First-principles data

LaY₂AlC (P2/m, No. 10), Zr-for-La substitution, on 1 of 6 sublattice sites
functional: r2SCAN+SOC
density of states within about 0.4 eV of the Fermi level: 0.382 states/eV per atom